{"compound": "the gas-phase oxidative addition Ru(CO)4 + SiH2Cl2 → Ru(SiH2Cl)Cl(CO)4", "method": "ωB97M-V//ωB97X-D3(BJ)", "Eckart-barrier tunneling enhancement factor at the highest saddle point at 100 °C": 1, "Eckart-barrier tunneling enhancement factor at the highest saddle point at 200 °C": 1, "Eckart-barrier tunneling enhancement factor at the highest saddle point at 300 °C": 1, "Eckart-barrier tunneling enhancement factor at the highest saddle point at 400 °C": 1}
{"compound": "the gas-phase oxidative addition MoCp2 + SiH4 → MoH(SiH3)Cp2", "method": "ωB97M-V//ωB97X-D3(BJ)", "remark": "spin-contaminated", "Eckart transmission coefficient at 100 °C for the highest-energy transition state of the singlet path": 1, "Eckart transmission coefficient at 200 °C for the highest-energy transition state of the singlet path": 1, "Eckart transmission coefficient at 300 °C for the highest-energy transition state of the singlet path": 1, "Eckart transmission coefficient at 400 °C for the highest-energy transition state of the singlet path": 1}
{"compound": "gas-phase reaction Si(CH3)2(N(CH3)2)2 + SiH(OSiH3)3 → SiH(CH3)2(N(CH3)2) + Si(OSiH3)3(N(CH3)2)", "system": "second reactant: a molecular model of a hydride; surface modeled: silica", "method": "ωB97M-V//ωB97X-D3(BJ)", "Eckart-barrier tunneling enhancement factor at the highest saddle point at 100 °C": 1, "Eckart-barrier tunneling enhancement factor at the highest saddle point at 200 °C": 1, "Eckart-barrier tunneling enhancement factor at the highest saddle point at 300 °C": 1, "Eckart-barrier tunneling enhancement factor at the highest saddle point at 400 °C": 1}
{"compound": "the gas-phase ligand exchange Cu(iPr-amd) + AlCl3 → CuCl + Al(iPr-amd)Cl2", "system": "iPr-amd: N,N'-diisopropylacetamidinate", "method": "ωB97M-V//ωB97X-D3(BJ)", "Eckart-barrier tunneling enhancement factor at the highest saddle point at 100 °C": 1, "Eckart-barrier tunneling enhancement factor at the highest saddle point at 200 °C": 1, "Eckart-barrier tunneling enhancement factor at the highest saddle point at 300 °C": 1, "Eckart-barrier tunneling enhancement factor at the highest saddle point at 400 °C": 1}
{"compound": "gas-phase abstraction Cu(iPr-amd) + Cl → Cu(CH3CH(CH3)NC(CH3)NC(CH3)CH3) + HCl", "system": "iPr-amd: N,N'-diisopropylacetamidinate", "method": "ωB97M-V//ωB97X-D3(BJ)", "Eckart-barrier tunneling enhancement factor at the highest saddle point at 100 °C": 1, "Eckart-barrier tunneling enhancement factor at the highest saddle point at 200 °C": 1, "Eckart-barrier tunneling enhancement factor at the highest saddle point at 300 °C": 1, "Eckart-barrier tunneling enhancement factor at the highest saddle point at 400 °C": 1}
{"compound": "gas-phase reaction Zr(N(CH3)2)4 + SiH3NHSiH3 → Zr(N(SiH3)2)(N(CH3)2)3 + HN(CH3)2", "system": "second reactant: a molecular model of an imide bridge; surface modeled: silicon nitride", "method": "ωB97M-V//ωB97X-D3(BJ)", "Eckart-barrier tunneling enhancement factor at the highest saddle point at 100 °C": 1, "Eckart-barrier tunneling enhancement factor at the highest saddle point at 200 °C": 1, "Eckart-barrier tunneling enhancement factor at the highest saddle point at 300 °C": 1, "Eckart-barrier tunneling enhancement factor at the highest saddle point at 400 °C": 1}
{"compound": "MoCl₃ + SiH₃Cl abstraction channel of the gas-phase MoCl₄ + SiH₃ reaction", "method": "ωB97M-V//ωB97X-D3(BJ)", "Eckart-barrier tunneling enhancement factor at the highest saddle point at 100 °C": 1, "Eckart-barrier tunneling enhancement factor at the highest saddle point at 200 °C": 1, "Eckart-barrier tunneling enhancement factor at the highest saddle point at 300 °C": 1, "Eckart-barrier tunneling enhancement factor at the highest saddle point at 400 °C": 1}
{"compound": "homogeneous gas reaction BCl₃ + SiF₂ → BCl₂SiClF₂ (bond insertion)", "method": "ωB97M-V//ωB97X-D3(BJ)", "Eckart-barrier tunneling enhancement factor at the highest saddle point at 100 °C": 1, "Eckart-barrier tunneling enhancement factor at the highest saddle point at 200 °C": 1, "Eckart-barrier tunneling enhancement factor at the highest saddle point at 300 °C": 1, "Eckart-barrier tunneling enhancement factor at the highest saddle point at 400 °C": 1}
{"compound": "protolytic elimination of HCl from SiH₂Cl₂ + CH₃OH to form SiH₂ClOCH₃ in the gas phase", "method": "ωB97M-V//ωB97X-D3(BJ)", "Eckart-barrier tunneling enhancement factor at the highest saddle point at 100 °C": 1, "Eckart-barrier tunneling enhancement factor at the highest saddle point at 200 °C": 1, "Eckart-barrier tunneling enhancement factor at the highest saddle point at 300 °C": 1, "Eckart-barrier tunneling enhancement factor at the highest saddle point at 400 °C": 1}
{"compound": "gas-phase ligand-exchange reaction SiH₂Cl₂ + Al(CH₃)₃ → SiH₂ClCH₃ + Al(CH₃)₂Cl", "method": "ωB97M-V//ωB97X-D3(BJ)", "Eckart-barrier tunneling enhancement factor at the highest saddle point at 100 °C": 1, "Eckart-barrier tunneling enhancement factor at the highest saddle point at 200 °C": 1, "Eckart-barrier tunneling enhancement factor at the highest saddle point at 300 °C": 1, "Eckart-barrier tunneling enhancement factor at the highest saddle point at 400 °C": 1}
{"compound": "gas-phase ligand-exchange reaction SiH₂Cl₂ + Zn(C₂H₅)₂ → SiHCl₂CH₂CH₃ + ZnH(C₂H₅)", "method": "ωB97M-V//ωB97X-D3(BJ)", "Eckart-barrier tunneling enhancement factor at the highest saddle point at 100 °C": 1, "Eckart-barrier tunneling enhancement factor at the highest saddle point at 200 °C": 1, "Eckart-barrier tunneling enhancement factor at the highest saddle point at 300 °C": 1, "Eckart-barrier tunneling enhancement factor at the highest saddle point at 400 °C": 1}
{"compound": "gas-phase SiH₂Cl₂ oxidative addition at the iridium center of [Ir(acac)(CO)₂] affording [Ir(SiH₂Cl)(acac)Cl(CO)₂]", "system": "acac: acetylacetonate", "method": "ωB97M-V//ωB97X-D3(BJ)", "Eckart-barrier tunneling enhancement factor at the highest saddle point at 100 °C": 1, "Eckart-barrier tunneling enhancement factor at the highest saddle point at 200 °C": 1, "Eckart-barrier tunneling enhancement factor at the highest saddle point at 300 °C": 1, "Eckart-barrier tunneling enhancement factor at the highest saddle point at 400 °C": 1}
{"compound": "gas-phase ligand-exchange reaction AlH(CH₃)₂ + SiH₂I₂ → AlH(CH₃)I + SiH₂ICH₃", "method": "ωB97M-V//ωB97X-D3(BJ)", "Eckart-barrier tunneling enhancement factor at the highest saddle point at 100 °C": 1, "Eckart-barrier tunneling enhancement factor at the highest saddle point at 200 °C": 1, "Eckart-barrier tunneling enhancement factor at the highest saddle point at 300 °C": 1, "Eckart-barrier tunneling enhancement factor at the highest saddle point at 400 °C": 1}
{"compound": "gas-phase oxidative addition Ir(acac)(cod) + HI → IrH(acac)(cod)I", "system": "acac: acetylacetonate, cod: 1,5-cyclooctadiene", "method": "ωB97M-V//ωB97X-D3(BJ)", "Eckart-barrier tunneling enhancement factor at the highest saddle point at 100 °C": 1, "Eckart-barrier tunneling enhancement factor at the highest saddle point at 200 °C": 1, "Eckart-barrier tunneling enhancement factor at the highest saddle point at 300 °C": 1, "Eckart-barrier tunneling enhancement factor at the highest saddle point at 400 °C": 1}
{"compound": "gas-phase oxidative addition of SiH₄ to MoI₄ to form MoH(SiH₃)I₄", "method": "ωB97M-V//ωB97X-D3(BJ)", "Eckart transmission coefficient at 100 °C for the highest-energy transition state of the singlet path": 1, "Eckart transmission coefficient at 200 °C for the highest-energy transition state of the singlet path": 1, "Eckart transmission coefficient at 300 °C for the highest-energy transition state of the singlet path": 1, "Eckart transmission coefficient at 400 °C for the highest-energy transition state of the singlet path": 1}
{"compound": "silylation channel of the gas-phase HfCl₄ + Si₂H₆ reaction leading to Hf(SiH₃)Cl₃ + SiH₃Cl", "method": "ωB97M-V//ωB97X-D3(BJ)", "Eckart-barrier tunneling enhancement factor at the highest saddle point at 100 °C": 1, "Eckart-barrier tunneling enhancement factor at the highest saddle point at 200 °C": 1, "Eckart-barrier tunneling enhancement factor at the highest saddle point at 300 °C": 1, "Eckart-barrier tunneling enhancement factor at the highest saddle point at 400 °C": 1}
{"compound": "silylation channel of the gas-phase SiHCl₃ + Si₂H₆ reaction leading to SiH₃SiHCl₂ + SiH₃Cl", "method": "ωB97M-V//ωB97X-D3(BJ)", "Eckart-barrier tunneling enhancement factor at the highest saddle point at 100 °C": 1, "Eckart-barrier tunneling enhancement factor at the highest saddle point at 200 °C": 1, "Eckart-barrier tunneling enhancement factor at the highest saddle point at 300 °C": 1, "Eckart-barrier tunneling enhancement factor at the highest saddle point at 400 °C": 1}
{"compound": "the gas-phase reaction Ru(C2H5)Cp(CO) + Si(OH)2(OSiH3)2 → RuH(OSi(OH)(OSiH3)2)(C2H5)Cp(CO)", "system": "second reactant: a molecular model of a geminal silanol; surface modeled: silica", "method": "ωB97M-V//ωB97X-D3(BJ)", "Eckart-barrier tunneling enhancement factor at the highest saddle point at 100 °C": 2.5, "Eckart-barrier tunneling enhancement factor at the highest saddle point at 200 °C": 1.7, "Eckart-barrier tunneling enhancement factor at the highest saddle point at 300 °C": 1.4, "Eckart-barrier tunneling enhancement factor at the highest saddle point at 400 °C": 1.3}
{"compound": "gas-phase ligand exchange Rh(cod)Cp + AlCl3 → Rh(cod)Cl + AlCpCl2", "system": "cod: 1,5-cyclooctadiene", "method": "ωB97M-V//ωB97X-D3(BJ)", "Eckart-barrier tunneling enhancement factor at the highest saddle point at 100 °C": 1, "Eckart-barrier tunneling enhancement factor at the highest saddle point at 200 °C": 1, "Eckart-barrier tunneling enhancement factor at the highest saddle point at 300 °C": 1, "Eckart-barrier tunneling enhancement factor at the highest saddle point at 400 °C": 1}
{"compound": "gas-phase protolysis Rh(acac)3 + CH3OH → Rh(CH3O)(acac)2 + Hacac", "system": "Hacac: acetylacetone (enol), acac: acetylacetonate", "method": "ωB97M-V//ωB97X-D3(BJ)", "Eckart-barrier tunneling enhancement factor at the highest saddle point at 100 °C": 1, "Eckart-barrier tunneling enhancement factor at the highest saddle point at 200 °C": 1, "Eckart-barrier tunneling enhancement factor at the highest saddle point at 300 °C": 1, "Eckart-barrier tunneling enhancement factor at the highest saddle point at 400 °C": 1}
{"compound": "gas-phase reaction HfCpCl3 + Si(CH3)(OSiH3)3 → Hf(CH3)CpCl2 + SiCl(OSiH3)3", "system": "second reactant: a molecular model of a methyl; surface modeled: a low-k organosilicate", "method": "ωB97M-V//ωB97X-D3(BJ)", "remark": "another of the model's groups binds in the highest saddle, which may lie too low", "Eckart-barrier tunneling enhancement factor at the highest saddle point at 100 °C": 1, "Eckart-barrier tunneling enhancement factor at the highest saddle point at 200 °C": 1, "Eckart-barrier tunneling enhancement factor at the highest saddle point at 300 °C": 1, "Eckart-barrier tunneling enhancement factor at the highest saddle point at 400 °C": 1}
{"compound": "gas-phase silylation Cu(iPr-amd) + Si2H6 → Cu(SiH3) + SiH3N(C(CH3)(NCH(CH3)2))(CH(CH3)2)", "system": "iPr-amd: N,N'-diisopropylacetamidinate", "method": "ωB97M-V//ωB97X-D3(BJ)", "Eckart-barrier tunneling enhancement factor at the highest saddle point at 100 °C": 1, "Eckart-barrier tunneling enhancement factor at the highest saddle point at 200 °C": 1, "Eckart-barrier tunneling enhancement factor at the highest saddle point at 300 °C": 1, "Eckart-barrier tunneling enhancement factor at the highest saddle point at 400 °C": 1}
{"compound": "gas-phase protolysis Si(CH3)3(N(CH3)2) + N2H4 → Si(CH3)3(NHNH2) + HN(CH3)2", "method": "ωB97M-V//ωB97X-D3(BJ)", "Eckart-barrier tunneling enhancement factor at the highest saddle point at 100 °C": 2.2, "Eckart-barrier tunneling enhancement factor at the highest saddle point at 200 °C": 1.6, "Eckart-barrier tunneling enhancement factor at the highest saddle point at 300 °C": 1.4, "Eckart-barrier tunneling enhancement factor at the highest saddle point at 400 °C": 1.3}
{"compound": "the gas-phase ligand exchange Cu(iPr-amd) + Al(CH3)3 → Cu(CH3) + Al(iPr-amd)(CH3)2", "system": "iPr-amd: N,N'-diisopropylacetamidinate", "method": "ωB97M-V//ωB97X-D3(BJ)", "Eckart-barrier tunneling enhancement factor at the highest saddle point at 100 °C": 1, "Eckart-barrier tunneling enhancement factor at the highest saddle point at 200 °C": 1, "Eckart-barrier tunneling enhancement factor at the highest saddle point at 300 °C": 1, "Eckart-barrier tunneling enhancement factor at the highest saddle point at 400 °C": 1}
{"compound": "the gas-phase protolysis SiCl(CH3)3 + CH3OH → Si(CH3)3(OCH3) + HCl", "method": "ωB97M-V//ωB97X-D3(BJ)", "Eckart-barrier tunneling enhancement factor at the highest saddle point at 100 °C": 1, "Eckart-barrier tunneling enhancement factor at the highest saddle point at 200 °C": 1, "Eckart-barrier tunneling enhancement factor at the highest saddle point at 300 °C": 1, "Eckart-barrier tunneling enhancement factor at the highest saddle point at 400 °C": 1}
{"compound": "gas-phase reaction Mo(CO)5 + Si(OH)(CH3)(OSiH3)2 → MoH(OSi(CH3)(OSiH3)2)(CO)5", "system": "second reactant: a molecular model of a silanol beside a methyl; surface modeled: a low-k organosilicate", "method": "ωB97M-V//ωB97X-D3(BJ)", "Eckart-barrier tunneling enhancement factor at the highest saddle point at 100 °C": 2.8, "Eckart-barrier tunneling enhancement factor at the highest saddle point at 200 °C": 1.8, "Eckart-barrier tunneling enhancement factor at the highest saddle point at 300 °C": 1.5, "Eckart-barrier tunneling enhancement factor at the highest saddle point at 400 °C": 1.3}
{"compound": "silylation channel of the gas-phase TiBr₄ + Si₂Cl₆ reaction leading to Ti(SiCl₃)Br₃ + SiBrCl₃", "method": "ωB97M-V//ωB97X-D3(BJ)", "Eckart-barrier tunneling enhancement factor at the highest saddle point at 100 °C": 1, "Eckart-barrier tunneling enhancement factor at the highest saddle point at 200 °C": 1, "Eckart-barrier tunneling enhancement factor at the highest saddle point at 300 °C": 1, "Eckart-barrier tunneling enhancement factor at the highest saddle point at 400 °C": 1}
{"compound": "gas-phase silylation MoH2Cp2 + SiH4 → MoH(SiH3)Cp2 + H2", "method": "ωB97M-V//ωB97X-D3(BJ)", "Eckart-barrier tunneling enhancement factor at the highest saddle point at 100 °C": 2.2, "Eckart-barrier tunneling enhancement factor at the highest saddle point at 200 °C": 1.6, "Eckart-barrier tunneling enhancement factor at the highest saddle point at 300 °C": 1.4, "Eckart-barrier tunneling enhancement factor at the highest saddle point at 400 °C": 1.2}
{"compound": "the gas-phase reaction Ru(cyclo[CHCHCHCHN])(EtCp) + Si(OH)(NH2)3 → Ru(OSi(NH2)3)(EtCp) + cyclo[CHCHCHCHNH]", "system": "second reactant: a molecular model of a silanol on nitride; surface modeled: silicon nitride", "method": "ωB97M-V//ωB97X-D3(BJ)", "remark": "another of the model's groups binds in the highest saddle, which may lie too low", "Eckart-barrier tunneling enhancement factor at the highest saddle point at 100 °C": 1, "Eckart-barrier tunneling enhancement factor at the highest saddle point at 200 °C": 1, "Eckart-barrier tunneling enhancement factor at the highest saddle point at 300 °C": 1, "Eckart-barrier tunneling enhancement factor at the highest saddle point at 400 °C": 1}
{"compound": "gas-phase reaction HfCpCl3 + Si(OH)(NH2)3 → Hf(OSi(NH2)3)CpCl2 + HCl", "system": "second reactant: a molecular model of a silanol on nitride; surface modeled: silicon nitride", "method": "ωB97M-V//ωB97X-D3(BJ)", "remark": "another of the model's groups binds in the highest saddle, which may lie too low", "Eckart-barrier tunneling enhancement factor at the highest saddle point at 100 °C": 1, "Eckart-barrier tunneling enhancement factor at the highest saddle point at 200 °C": 1, "Eckart-barrier tunneling enhancement factor at the highest saddle point at 300 °C": 1, "Eckart-barrier tunneling enhancement factor at the highest saddle point at 400 °C": 1}
{"compound": "gas-phase reaction CH3CH2SH + Si(OCH3)(OSiH3)3 → CH3OH + Si(OSiH3)3(SCH2CH3)", "system": "second reactant: a molecular model of a methoxy group; surface modeled: silica", "method": "ωB97M-V//ωB97X-D3(BJ)", "Eckart-barrier tunneling enhancement factor at the highest saddle point at 100 °C": 1.4, "Eckart-barrier tunneling enhancement factor at the highest saddle point at 200 °C": 1.3, "Eckart-barrier tunneling enhancement factor at the highest saddle point at 300 °C": 1.2, "Eckart-barrier tunneling enhancement factor at the highest saddle point at 400 °C": 1.1}
{"compound": "gas-phase reaction HfCpCl3 + SiF(OH)(OSiH3)2 → Hf(OSiF(OSiH3)2)Cl3 + CpH", "system": "second reactant: a molecular model of a silanol beside a fluoride; surface modeled: silica", "method": "ωB97M-V//ωB97X-D3(BJ)", "remark": "another of the model's groups binds in the highest saddle, which may lie too low", "Eckart-barrier tunneling enhancement factor at the highest saddle point at 100 °C": 3, "Eckart-barrier tunneling enhancement factor at the highest saddle point at 200 °C": 1.9, "Eckart-barrier tunneling enhancement factor at the highest saddle point at 300 °C": 1.6, "Eckart-barrier tunneling enhancement factor at the highest saddle point at 400 °C": 1.4}